Computed values

| formula | space group | case | method | remark | result | experimental value |
|---|---|---|---|---|---|---|
| BeZn3S4 | R3m | uniaxial [1-100] strain of +0.8% | HSE | - | calculated band gap 3.80 eV | - |
| Cr3Rh | Pm-3m | - | HSE12 | - | calculated band gap 0.00 eV | Cr3Rh (A15, Pm-3n): band gap = 0 eV (a metal, no gap) |
| Ta3In | P4/mmm | biaxial ε∥ = +2.4%, (100) plane | MS2 | - | density of states within about 0.2 eV of the Fermi level 0.562 states/eV per atom; mean Fermi velocity 3.607 10⁵ m/s; energy relative to the unstrained cell 14.88 meV/atom; mean in-plane stress, positive in tension 5.237 GPa | - |
| Pb2Ge3Si3 | Pm | - | r2SCAN+SOC | - | density of states within about 0.4 eV of the Fermi level 0.091 states/eV per atom | - |
| Sr2Ir2GaGe | P4mm | - | MS2 | doubtful: it includes the strain energy of another functional's geometry | formation energy -0.52 eV/atom | - |
| SrLa | P4/nmm | - | GGA-PBEsol | - | elastic constant C33 32.15 GPa; elastic constant C44 14.33 GPa; Drude plasma energy (mean over directions) 2.796 eV; Drude plasma energy (in the basal plane) 3.267 eV; Drude plasma energy (along c) 1.450 eV; resistivity times mean free path, ρλ (mean over directions) 19.74 10⁻¹⁶ Ω m² | - |
| ordered Ge0.4Sn0.6 | Imma | - | r²SCAN | - | calculated band gap 0.00 eV | - |
| CsSnTlCl6 | P312 | - | r²SCAN | without LO-TO splitting | highest zone-center phonon frequency 239 cm-1 | - |
| TaS2 | R-3m | shear strain of +6.75% between the [11-20] and [1-100] directions | rev-vdW-DF2 | - | density of states within about 0.2 eV of the Fermi level 0.500 states/eV per atom; mean Fermi velocity 5.407 10⁵ m/s; energy relative to the unstrained cell 18.18 meV/atom; shear stress 4.503 GPa | - |
| Al3NP2 | P3m1 | under an applied pressure of 10 GPa | GGA-PBEsol | without LO-TO splitting | highest zone-center phonon frequency 715 cm-1 | - |
| Hf4RuAl | I422 | - | r²SCAN | - | lowest optical phonon at the zone centre (negative if imaginary) -28.34 cm⁻¹ | - |
| WPt5 | P-62m | uniaxial [1-100] strain of +3% | optB88-vdW | - | volume 15.9 Å³/atom | - |
| VMoS2Se2 | P-6m2 | - | r2SCAN+rVV10+SOC | - | density of states within about 0.2 eV of the Fermi level 0.262 states/eV per atom; largest spin moment on one atom 1.035 μB; largest orbital moment on one atom, in size 0.006 μB | - |
| SrSnF6 | Fm-3m | - | GGA-PBEsol | - | volume 20.9 Å³/atom | - |
| Ba2AsI | R3m | - | HSE | - | calculated smallest direct gap 2.057 eV | - |
| SrMgSn3 | I-4m2 | - | HSE12 | - | volume 29.8 Å³/atom | - |